Simulation summary

SeCl4 [C2/c] by r2SCAN+D3 => enthalpy of formation -0.5 eV per atom [expt.: formation enthalpy = -183.3 kJ/mol (298 K)]